First-principles data

formula & symmetry & case & theory & remark & result \\
\hline
a-SiO$_{2}$ with an OH site density of 4.1 sites/nm² & - & reaction [C2F3O2]* + MoO2Cl2 → Cl* + [C2F3O2]MoO2Cl at a full inhibitor layer of CF3COOH (bound by CF3COOH + OH* → C2O2F3* + H2O; 3.4 per nm²), 1.45 nm² cell, gas at 10 Pa & transition-state theory on ωB97M-V//r2SCAN+rVV10 & not checked against measurements; one patch of a glass that a learned potential made; the slab has a lower form; with estimated vibrations & log10 of the rate constant of the reaction from the adsorbed state in s⁻¹ (400 °C) -1.0 \\
surface-hydroxylated (0001) α-Al$_{2}$O$_{3}$ (areal density of bridging OH = 15.3 nm⁻²) & - & B atom (in BCl2; bonded to 2 Cl, and to O of the surface) of the adsorbed product of the step O-H* + BCl3 → O-BCl2* + HCl, coverage 0.73 per nm² & PBEsol ΔSCF on r2SCAN+rVV10 geometries & its lab check passed, but had no case like this; the product may have lower forms; less sure, as electrons probably drifted into a level that the hole pulls down & core-level B 1s binding energy (from the vacuum level of the adsorbate-free surface, calibrated to one measured line) 197.51 eV \\
CH$_{2}$CHCHCH$_{2}$* on N/Ti-terminated TiN(100) & - & - & rev-vdW-DF2 & - & zero-point energy change on adsorption -0.01 eV; net Bader charge on the adsorbate -0.94 e; work function change on adsorption (one adsorbate per 1.07 nm²) 0.62 eV; highest harmonic wavenumber of the adsorbate 3024 cm-1 \\
low-density amorphous InGaZnO$_{4}$ (5.24 g/cm³) & - & Zn atom (bonded to 4 O at 1.95 to 2.05 Å), defect-free, quenched sample 6 & DFT-r2SCAN & such values missed their lab check; a learned potential made the glass; the sign means little, as η is near 1 & quadrupole coupling C_Q of ⁶⁷Zn 20.1 MHz; field-gradient asymmetry η 0.92 \\
reaction NbCl$_{4}$(NCO)(g) + e⁻ → NbCl$_{4}$⁻(g) + NCO(g) & - & - & PBE0-D3(BJ)//ωB97X-D3(BJ) & not checked against measurements & thermochemical threshold energy at 0 K 0.63 eV \\
pristine molybdenum (110) substrate & - & O atom (in C4O4W; bonded to C and W) of the adsorbed product of the step W(CO)5* → W(CO)4* + CO* (earlier: W(CO)6 dissociates at its bond to CO), coverage 0.89 per nm² & r2SCAN on r2SCAN+rVV10 geometries & the product may have lower forms & Bader charge of O (ground state) -1.13 e; Bader charge of O (with the core hole, counting its charge) -0.74 e; adsorbate's gain of Bader electrons with the core hole (which overstates the charge transfer) 0.98 \\
reaction Cu(CF$_{3}$C(O)CC(CF$_{3}$)O)* → Cu* + CF$_{3}$C(O)CC(CF$_{3}$)O* on Al-terminated θ-CuAl$_{2}$(001) & - & - & r2SCAN+rVV10//rev-vdW-DF2 & this method puts whole depositions too far uphill; the surface itself rearranges & reaction energy (each species adsorbed separately) -0.35 eV \\
amorphous In-Ga-Zn oxide (In:Ga:Zn = 3:1:1) & - & O atom (bonded to 2 In, 1 Ga and 1 Zn; 2.78 Å from the defect) at interstitial H (charge -1; as a hydroxyl; nearest metals In at 2.7 Å, In at 2.7 Å, In at 3.0 Å, In at 3.3 Å and In at 3.5 Å) & LAK on r2SCAN geometries & such values missed their lab check; a learned potential made the glass; it may ionize in a larger cell; metals trap two of the electrons, and in HSE06 such forms are almost never as stable as charge +1; the sign means little, as η is near 1 & quadrupole coupling C_Q of ¹⁷O -2.14 MHz \\
Ir & Fm-3m & freestanding 3.11-nm-thick (111)-oriented thin film, 14 atomic layers, with 7.8 O atoms/nm² adsorbed in an ordered layer on the top face, 300 K, current along [10-1], by projection on atomic spheres & DFT-r2SCAN & - & share of the ballistic conductance (layer 6 from the top) 7.1 %; share of the ballistic conductance (layer 7 from the top) 6.9 %; share of the ballistic conductance (layer 8 from the top) 7.1 %; share of the ballistic conductance (layer 9 from the top) 7.1 %; share of the ballistic conductance (layer 10 from the top) 6.9 %; share of the ballistic conductance (layer 11 from the top) 7.0 % \\
C substituting for one Ti atom at a depth of 1.3 Å in Al-terminated γ-TiAl(110) & - & indices of the four-atom cell, C relaxes off the site & r2SCAN+rVV10 on rescaled rev-vdW-DF2 geometries & the same calculation in rev-vdW-DF2 missed its lab check on pure metals; the slab may have a lower magnetic state; metastable, as a structure with a displaced host atom lies lower & substitution energy (C taken from gaseous CH4 minus 2 H2, Ti returned to solid Ti) 3.16 eV; segregation energy (from the like site 4.2 Å deep, negative if this site is favored) 0.33 eV \\
clean m-HfO$_{2}$(-111) & - & ligand transfer O* + NbCl5 → O-NbCl4* + Cl*, which hands Cl to a top Hf atom (originally bonded to 6 O), 1.31 nm² cell & HSE06-D3(BJ)//r2SCAN+rVV10 & not checked against measurements; a higher saddle may lie on the way & activation barrier (from the adsorbed state) 0.36 eV; transition-state energy (relative to the separated reactants) -3.35 eV; reverse barrier 0.69 eV \\
wurtzite AlN & P6$_{3}$mc & point defect Pd$_{\mathrm{Al}}$, in its lowest form at each charge & DFT-HSE06 & not checked against measurements & relaxation volume (charge +1, Fermi level at the valence band top) 5.2 Å³; relaxation volume (charge +1, Fermi level at the conduction band bottom) 12.2 Å³; slope of the formation energy with tensile biaxial strain in the (001) plane (charge +1, Fermi level at the valence band top) -99 meV/%; slope of the formation energy with tensile strain under uniaxial stress along [100] (charge +1, Fermi level at the valence band top) -35 meV/% \\
bond scission of adsorbed COOH that gives COH* and O* on ruthenium (0001) & - & - & harmonic transition-state theory on optB88-vdW//rev-vdW-DF2 & the same calculation in rev-vdW-DF2 missed its lab check on barriers & log10 of the forward rate constant in s⁻¹ (200 °C) 0.9; log10 of the forward rate constant in s⁻¹ (300 °C) 3.0; log10 of the forward rate constant in s⁻¹ (400 °C) 4.5; log10 of the backward rate constant in s⁻¹ (300 °C, per site at unit coverages) -4.3 \\
Cu & Fm-3m & solute Mn on the (100) surface, unreconstructed, with the step along [011], on the vicinal (9 -1 1) surface with terraces 11.4 Å wide, one Mn per 7.6 Å of step, with Mn in place of a top-layer Cu atom at the step's foot & RPBE on rescaled PBEsol geometries & - & magnetic moment of Mn 3.9 μB \\
reaction cyclo[CH2CHCHCHCHCH]* → C6H6* + H* on Ru/Si-terminated CsCl-type RuSi(110) & - & - & optB88-vdW//rev-vdW-DF2 & not checked against measurements & reaction energy (each species adsorbed separately) -0.03 eV \\
reaction Ni(CH2CCH2)* → Ni* + CH2CCH2* on Ni-terminated δ-Ni2Si(100) (axes b < a < c) & - & - & harmonic transition-state theory on RPBE//rev-vdW-DF2 & - & log10 of the forward rate constant in s⁻¹ (200 °C) 8.8; log10 of the forward rate constant in s⁻¹ (300 °C) 9.5; log10 of the forward rate constant in s⁻¹ (400 °C) 10.0; log10 of the backward rate constant in s⁻¹ (300 °C, per site at unit coverages) 9.7 \\
α-AlF$_{3}$, (11-20) surface & - & reaction Al* + F* + Hacac(g) → Al(acac)* + HF(g) at a top Al atom (originally bonded to 5 F), 1.39 nm² cell & HSE06-D3(BJ)//r2SCAN+rVV10 & not checked against measurements & reaction energy of the ligand's uptake -1.51 eV \\
one additional N atom incorporated in an amorphous WN matrix & - & mean over cells, most stable site half filled in equilibrium with ideal N2 gas & PBEsol on rescaled r2SCAN geometries & not checked against measurements; a cell of the glass isn't fully settled; a learned potential made the glass & log10 of the gas pressure in bar (25 °C) -15.7; log10 of the gas pressure in bar (100 °C) -10.6; log10 of the gas pressure in bar (400 °C) -1.8 \\
Au on Te's site in free-standing monolayer 2H-MoTe2 & - & - & DFT-HSE06 & such values missed their lab check & transition level above valence band (+1/0) 0.44 eV; transition level below conduction band (+1/0) 1.13 eV; transition level relative to the vacuum level (+1/0) -4.77 eV; transition level above valence band (0/-1) 1.04 eV; transition level below conduction band (0/-1) 0.53 eV; transition level relative to the vacuum level (0/-1) -4.17 eV \\
hydrolysis in aqueous acid (H$_{3}$O⁺) of the silicon–oxygen bond of Si(OH)$_{3}$-OPO(OH)$_{2}$ (a cluster representing phosphorus-doped silica glass) & - & 3 further explicit waters, etchant at 1 mol/L, associative path & ωB97M-V/C-PCM//B3LYP-D4 & this method missed its lab check; probably too high, as the hydronium must stay beside the bond & Gibbs energy of the reactant complex relative to the separated reactants (25 °C) 12.7 kJ/mol; Gibbs energy of the first intermediate relative to the separated reactants (adduct, 25 °C) 47.8 kJ/mol; Gibbs energy of the second intermediate relative to the separated reactants (adduct, 25 °C) 62.6 kJ/mol; Gibbs energy of the product complex relative to the separated reactants (25 °C) 14.7 kJ/mol \\
pristine rhodium (111) substrate & - & Cl atom (in Cl5W; bonded to W) of reacted WCl6 (split into Cl5W (on Rh) and Cl (on Rh)), coverage 1.01 per nm² & r2SCAN ΔSCF on r2SCAN+rVV10 geometries & its lab check passed, but had no case like this; other products may be lower; a charge-transfer final state, so the main line may lie higher & core-level Cl 2p3/2 binding energy (from the Fermi level, calibrated to one measured line) 197.62 eV \\
diamond-cubic Ge & - & point defect Cd$_{\mathrm{Ge}}$, charge -2 & DFT-HSE06 & - & on-site force constant of Cd (in any direction) 9.1 eV/Å² \\
the reaction SiCl3CH2CHCH2* → SiCl2CH2CHCH2* + Cl* on Ni/Si-terminated NiSi(111) & - & - & r2SCAN+rVV10//rev-vdW-DF2 & the same calculation in rev-vdW-DF2 missed its lab check & activation barrier from the adsorbed reactant 0.79 eV; energy of the transition state relative to the gas-phase reactant -1.26 eV \\
β-Si3N4(0001) with 6.0 NH2 and 6.0 NH per nm² & - & band of the scissor of NH2 bonded to two Si (one mode per cell) at the reacting site after the step N-H* + MoCl5 → N-MoCl4* + HCl, 1.5 nm² cell & DFT-PBEsol & not checked against measurements; the product may have lower forms & infrared intensity (per cell, field normal to the surface) 15 km/mol \\